DFT results

compound	symmetry	system	method	remark	result
monoclinic Hf₃S₄Se₂	Cm	freestanding sheet, 2L	PBE+D3(BJ)	-	hole mass (harmonic mean over directions) 0.218 m_e
Al6WO12	R-3	-	PBEsol	doubtful	hole mass (harmonic mean over directions) 0.976 m_e
trigonal PtS₂	P-3m1	freestanding sheet, 3L	PBE+D3(BJ)	doubtful	hole mass (harmonic mean over directions) 0.911 m_e
triclinic SnGe₃Si₈	P1	-	PBE	-	hole mass (harmonic mean over directions) 0.169 m_e
ScZnAlO4	R3m	-	LDA	doubtful	hole mass (harmonic mean over directions) 1.069 m_e
orthorhombic B₃PN₂	Cmc2₁	-	PBEsol	-	hole mass (harmonic mean over directions) 0.714 m_e
rhombohedral Li₂HfWO₆	R3	-	PBE	-	hole mass (harmonic mean over directions) 2.352 m_e
trigonal K₃NaTe₂O₈	P-3m1	-	r²SCAN+rVV10	doubtful	hole mass (harmonic mean over directions) 2.780 m_e
BiSb₃S₂Te₄	-	freestanding sheet	TPSS	doubtful	hole mass (harmonic mean over directions) 0.511 m_e
cubic K₂BiNbO₆	Fm-3m	-	revTPSS	doubtful	hole mass (harmonic mean over directions) 1.438 m_e
monoclinic ordered Ge₀.₅Si₀.₅O₂	C2	-	PBE	doubtful	hole mass (harmonic mean over directions) 4.814 m_e
orthorhombic HfGeO₄	Ima2	-	PBE	doubtful	hole mass (harmonic mean over directions) 3.073 m_e
cubic Nb₄Co₄SnPb₃	P-43m	-	PBEsol	doubtful	hole mass (harmonic mean over directions) 1.262 m_e
orthorhombic HfSnGeSiO₈	Imm2	-	r²SCAN+D3(BJ)-ATM	-	hole mass (harmonic mean over directions) 1.569 m_e; shear modulus (Hill average) 109.3 GPa; Young's modulus (Hill average) 283.7 GPa; highest zone-centre vibration of the computed cell 884.1 cm⁻¹
monoclinic Ta₂NbVO₁₀	Pm	-	PBE	-	hole mass (harmonic mean over directions) 2.415 m_e
ordered Sn₀.₇₅Ge₀.₂₅O	-	freestanding sheet	PBEsol	-	hole mass (harmonic mean over directions) 1.080 m_e
orthorhombic Ti₂SiGeO₈	Immm	-	r²SCAN+D3(BJ)-ATM	-	hole mass (harmonic mean over directions) 1.681 m_e
monoclinic Sc₃AlGa₂N₆	C2/m	-	PBEsol	-	hole mass (harmonic mean over directions) 0.257 m_e; shear modulus (Hill average) 139.4 GPa; Young's modulus (Hill average) 335.8 GPa; highest zone-centre vibration of the computed cell 643.9 cm⁻¹; energy of mixing from ScAlN2 and ScGaN2 in the P4/mmm structure -0.897 meV/atom
orthorhombic Zn₃CdSe₂STe	Pmm2	-	r2SCAN	doubtful	hole mass (harmonic mean over directions) 0.282 m_e
rhombohedral ordered In₀.₂Ga₀.₈P	R3m	-	PBEsol	-	hole mass (harmonic mean over directions) 0.250 m_e; shear modulus (Hill average) 47.18 GPa; Young's modulus (Hill average) 118.3 GPa; elastic constant C11 150.0 GPa; elastic constant C12 47.96 GPa
Sn2SiGeO8	Pmmm	-	PBEsol	-	hole mass (harmonic mean over directions) 1.667 m_e; shear modulus (Hill average) 105.2 GPa; Young's modulus (Hill average) 271.6 GPa; highest zone-centre vibration of the computed cell 859.6 cm⁻¹; Poisson's ratio (Hill average) 0.291; longitudinal speed of sound in a polycrystal 7.622 km/s
SnGe2SiO8	Pm	-	TASK	-	hole mass (harmonic mean over directions) 1.458 m_e
rhombohedral Sn₃SSe₅	R3	freestanding sheet, 2L	LDA	-	hole mass (harmonic mean over directions) 0.354 m_e
CdMg3O4	Amm2	-	LDA	-	hole mass (harmonic mean over directions) 1.177 m_e; highest zone-centre vibration of the computed cell 605.9 cm⁻¹